First-principles data

At the r2SCAN meta-GGA level, an atomically thin sheet of GeSi3H (outermost H replaced by Br) shows an ionization potential of 5.50 eV.
At the PBE+D3(BJ) level, an atomically thin sheet of As4P3I3 in Cm (2-layer) shows a cleavage energy of 0.39 J/m².
According to PBEsol+D3(BJ), ordered Sn0.75Si0.25C in P-43m has a calculated band gap of 1.65 eV.
At the DFT (PBE) level, Si shows a calculated smallest direct gap of 2.555 eV. In experiments on Si (Fd-3m), the smallest direct gap is 3.4 eV (298 K, at Γ).
According to SevenNet-l3i5 (machine-learned potential), a neutral Y vacancy in YAuCu4 in F-43m (24-atom cell, from the pure elements) has a defect formation energy of 3.29 eV.
At the DFT (PBEsol) level, a neutral V vacancy in VZn3 in Pm-3m (32-atom cell) shows a mean outward shift of the defect site's first shell of neighbours of -0.044 Å and a largest shift of a host atom of 0.044 Å.
At the vdW-DF-C09 level, a (110) slab of ordered Sc0.6In0.4N in I4/mmm (film thickness 9.1 Å) (remark: doubtful: it includes the strain energy of another functional's geometry) shows a surface energy of 1.34 J/m².
According to DFT (PBE), a sheet of ZrSnS2Se2 (remark: doubtful) has a density of states within about 0.4 eV of the Fermi level of 0.153 states/eV per atom.
At the DFT (PBE) level, P substituting for Se (next to 2 Sc and 2 Zr) in Sc2ZrAs2Se2 in Pmmm (1 in 8) shows a substitution energy of 0.98 eV.
According to r2SCAN meta-GGA, ordered Sr3.5Ca0.5InBi in Fmm2 has a calculated band gap of 0.00 eV.
According to DFT (PBEsol), O substituting for N in Ga2NP in P-4m2 (1 in 8) (remark: doubtful: it includes the strain energy of another functional's geometry) has a substitution energy of -1.88 eV.
According to PET-MAD-S 1.6 (machine-learned potential), a (11-20) slab of ordered In0.5Al0.5As0.5Sb0.5 in R3m (film thickness 7.8 Å) has a surface energy of 0.38 J/m².
According to SevenNet-l3i5 (machine-learned potential), YGaO3 in R-3c has a highest zone-centre vibration of the computed cell of 679.6 cm⁻¹.
According to DFT (PBE), an atomically thin sheet of InSbTe2Se (remark: doubtful: the gap is so narrow that the bands may be crossed or inverted) has a calculated band gap of 0.06 eV.
At the DFT-LDA level, a slab model of the (010) surface of FeTe2 (thickness ≈ 9 Å) shows a net moment of 0.31 μB per atom.
According to HSE06 hybrid DFT, a neutral nickel monovacancy (site 2 of 2) in KNiPS4 in P42/mnm (28-site supercell) has a calculated gap between filled and empty levels of 0.502 eV, a net spin moment of the cell of 0.000 μB and a largest spin moment on one atom of 0.891 μB.
At the DFT (PBEsol) level, an atomically thin sheet of MoW2SeS5 (remark: doubtful) shows an ionization potential of 5.55 eV.
At the PBE+D3(BJ) level, Ta4MoS10 in Cm shows a mean spacing of the layers of 5.942 Å.
According to DFT-LDA, a substitutional zinc impurity at the nickel site (site 2 of 2) in RuCoNi2Si8 in P2/m (1 out of 4) has a density of states within about 0.4 eV of the Fermi level of 0.297 states/eV per atom.
According to optB88-vdW, a neutral iridium monovacancy in rutile-type IrO2 (24-site supercell) has a density of states within about 0.4 eV of the Fermi level of 0.544 states/eV per atom.
At the r2SCAN meta-GGA level, a (110) slab of MnFePdNi in P4mm (film thickness 7.6 Å) shows a density of states within about 0.2 eV of the Fermi level of 0.546 states/eV per atom, a spin polarisation near the Fermi level of -44.85 % and a largest spin moment on one atom of 4.183 μB.
According to r2SCAN meta-GGA, a (010) slab of TiWSi4 in Amm2 (film thickness 8.4 Å) (remark: doubtful: it includes the strain energy of another functional's geometry) has a surface energy of 1.82 J/m².
At the DFT (PBEsol) level, AlNO4 in P21 shows a lattice constant a of 4.441 Å, a lattice constant b of 7.619 Å, a lattice constant c of 4.505 Å, a density of 2.619 g/cm³, a mean distance to the nearest neighbour of 1.431 Å and a β of the conventional cell of 119.1 °.
At the DFT (PBE) level, N substituting for O (site 4 of 6) in Mg3CdZn2O6 in P3m1 (1 in 18) shows a substitution energy of 4.41 eV.
According to PET-OMat-S+D3(BJ) (machine-learned potential), a neutral interstitial copper atom in scheelite-type KO4I (relative to the pure elements, supercell of 24 atoms) has a defect formation energy of -0.23 eV.
According to r2SCAN meta-GGA, a (11-20) slab of AlB2-type YB2 (film thickness 11.5 Å) has a surface energy of 2.09 J/m².
According to DFT-LDA, TaVMoWO11 in R3m (remark: doubtful: it includes the strain energy of another functional's geometry) has an energy of mixing from TaVMo2O11 and TaVW2O11 in the R3m structure of 0.419 meV/atom.
At the MACE-MPA-0 (machine-learned potential) level, Cd2TiSnO6 in R3 shows a volume of 12.9 Å³ per atom.
At the DFT (PBEsol) level, Fe4Ni in C2/m shows a net moment of 2.06 μB per atom. In the lab, Fe0.8Ni0.2 (alloy) shows a saturation moment per atom of 2.22 μB.
At the PET-OMat-S (machine-learned potential) level, a neutral tantalum monovacancy in TiTaAl2 in Pmmm (relative to the pure elements, supercell of 32 atoms) shows a defect formation energy of 1.57 eV.
At the DFT (PBEsol) level, a (100) slab of Cd2ZnS2Se in Imm2 (film thickness 4.1 Å) shows an electron affinity of 3.70 eV.
At the PBE+D3 level, an atomically thin sheet of In5GaSe6 in Cm (1 layer thick) (remark: doubtful: it includes the strain energy of another functional's geometry) shows an energy of formation of -0.51 eV per atom.